Simulation summary

formula; symmetry; method; volume [Å³/atom]
C5Cl8F4N2O; C2/c, monoclinic; r²SCAN+rVV10; 17.0